First-principles data

Zn4Te3Se (Cm); DFT-PBEsol; density 4.779 g/cc; mean distance to the closest neighbouring atom 2.529 Å; unit-cell parameter a 15.14 Å; length of lattice vector b 4.212 Å; lattice constant c 10.73 Å; angle β between the conventional lattice vectors a and c 132.7 °
Ba₂AuAs (No. 166), fixed Ba₂AuP cell; vdW-DF3-opt1; calculated band gap 0.49 eV
SrPdCu4 (P-6m2); DFT-r2SCAN; E_form -0.20 eV/atom
NbPt₂ (No. 139); rev-vdW-DF2; E_form -0.70 eV/atom
magnesium nitride (No. 194), -1.5% equibiaxial strain in (0001); DFT (LDA); strain-induced change in total energy 5.759 meV/atom; mean in-plane stress σ∥ (positive = tensile) -4.939 GPa
NbSe₄ (No. 124); MACE-MPA-0 (machine-learned potential); E_form -0.54 eV/atom
FeNiAl₂ (No. 123), fixed FePdAl₂ cell; DFT-PBEsol; calculated band gap 0.00 eV
MgTiAg₄ (No. 65); DFT-PBEsol; DOS near EF (about ±0.2 eV) 0.480 states/eV per atom
AuBiF₄ (No. 141); DFT-PBEsol (remark: without LO-TO splitting); maximum zone-center phonon frequency (no LO-TO splitting) 397 cm^-1
bismuth oxyselenide (No. 139), +2% equibiaxial strain in (100); DFT (LDA) (remark: without LO-TO splitting); maximum zone-center phonon frequency (no LO-TO splitting) 440 cm^-1
Ta₃Ir₂In₃ (No. 189); DFT-HSE06; calculated band gap 0.00 eV
BaCa₂PAs (No. 99), fixed BaCa₂PSb cell; DFT-r2SCAN; softest optical mode frequency at q = 0 (negative if unstable) 21.81 cm^-1